cubic Nb$_3$Te(110) surface in Pm$\bar{3}$n, sites: 1 by RPA, on RPBE's structures -> RPA adsorption energy of OH -1.73 eV
ScPd6Sn in P4/mmm, (101) surface by RPA, on RPBE's structures -> RPA adsorption energy of OH -1.28 eV
tetragonal LaZnSbO(001) surface in P4/nmm by RPA, on RPBE's structures -> RPA adsorption energy of OH -0.23 eV
hexagonal Ta$_2$RhAl$_3$(10$\bar{1}$0) surface in P6$_3$/mmc, sites: 1 by RPA, on RPBE's structures -> RPA adsorption energy of OH -1.40 eV
monoclinic Pd$_7$Se$_2$(001) surface in P2$_1$/c by RPA, on RPBE's structures -> RPA adsorption energy of OH 0.33 eV
Cu2Zn in P-3m1, (01-11) surface by RPA, on RPBE's structures (remark: relaxed again to a volume 10% larger than its try's) -> RPA adsorption energy of OH -0.13 eV
BiPtSe in P213, (100) surface by RPA, on RPBE's structures -> RPA adsorption energy of OH 0.84 eV, RPA adsorption energy of O 1.91 eV, RPA relative adsorption energy E$_{ad}$(O) − E$_{ad}$(OH) 1.07 eV
zinc-blende gallium antimonide(110) surface by RPA, on RPBE's structures -> RPA adsorption energy of OH 0.30 eV
trigonal RhCu$_2$(0001) surface in P$\bar{3}$m1 by RPA, on RPBE's structures -> RPA adsorption energy of OH -0.34 eV
Nb2C in P-3m1, (0001) surface, sites: 1 by RPA, on RPBE's structures -> RPA adsorption energy of OH -2.15 eV
monoclinic Zr$_5$TaC$_6$(111) surface in C2/m, sites: 1 by RPA, on RPBE's structures -> RPA adsorption energy of OH -1.63 eV
Pd5SnP in P4/mmm, (001) surface, sites: 1 by RPA, on RPBE's structures -> RPA adsorption energy of OH 0.06 eV
rhombohedral Sc$_3$SbTe$_2$(0001) surface in R$\bar{3}$m, sites: 1 by RPA, on RPBE's structures -> RPA adsorption energy of OH -2.71 eV
orthorhombic NiRh$_2$Te$_2$(010) surface in Ibam by RPA, on RPBE's structures -> RPA adsorption energy of OH 0.86 eV, RPA adsorption energy of O 2.11 eV, RPA relative adsorption energy E$_{ad}$(O) − E$_{ad}$(OH) 1.25 eV
hexagonal CaNi$_2$Si(0001) surface in P6$_3$/mmc by RPA, on RPBE's structures -> RPA adsorption energy of OH -2.41 eV
trigonal Pd$_3$Au$_2$Bi(11$\bar{2}$0) surface in P$\bar{3}$m1 by RPA, on RPBE's structures -> RPA adsorption energy of OH 0.93 eV